Calculations on the etch step (*Ge)(*GeH)2GeH + CF2(g) → (*Ge)(*GeH)GeH-CF2-*GeH (CF2 inserting into the Ge-Ge chain bond) on H-Ge(110) surface with each top Ge atom singly terminated (simulation cell of 1.36 nm²) with r²SCAN+rVV10 yield a Ge···C distance in the TS, shorter of the two bonds that form of 2.02 Å, a transition-state Ge-C distance, longer of the two bonds made of 2.58 Å, a TS bond distance of the Ge–Ge bond cleaved in the reaction of 2.79 Å and a lower bound on the imaginary frequency of the transition state of 251 cm^-1.